trigonal CrNaTe₂ (P-3m1) by r2SCAN meta-GGA → V/N 26.4 Å³ per atom
orthorhombic AgF₇MgPb (Pnma) by r2SCAN meta-GGA (remark: without LO-TO splitting) → highest Γ-point phonon frequency 555 cm-1
trigonal Li₂N₂Nb (P-3m1) by r2SCAN meta-GGA → V/N 9.3 Å³ per atom
Li3P2 (I4/mmm) by r2SCAN meta-GGA → V/N 15.7 Å³ per atom